{"compound": "clean W(110)", "system": "reaction MoCp2H2 → MoH(C5H5)2* + H* (MoCp2H2 = bis(cyclopentadienyl)dihydridomolybdenum), A = 1.13 nm² per cell", "method": "r2SCAN+rVV10", "remark": "this method missed its lab check on barriers; the adsorbed molecule has a nearly broken bond", "activation barrier (from the adsorbed state) [eV]": 0.40}
{"compound": "β-Si3N4(0001) bearing 6.0 NH2 groups and 6.0 NH groups per nm²", "system": "reaction N-Hf(NH2)(NMe2)2* + NH3 → N-Hf(NH2)2(NMe2)* + HNMe2 (co-reactant's ligand exchange; following N-H* + Hf(NMe2)4 → N-Hf(NMe2)3* + HNMe2 and then N-Hf(NMe2)3* + NH3 → N-Hf(NH2)(NMe2)2* + HNMe2; the grafted Hf is bonded to one NH and one NH2 of the surface), A = 1.50 nm² per surface cell", "method": "ωB97M-V//r2SCAN+rVV10", "remark": "r2SCAN+rVV10 missed its lab check on barriers", "activation barrier (from the adsorbed state) [eV]": 0.92, "transition-state energy (relative to the separated reactants) [eV]": 0.36, "reverse barrier (from the adsorbed products) [eV]": 0.53, "overall barrier (largest rise from any state to a later one, desorption included) [eV]": 0.93}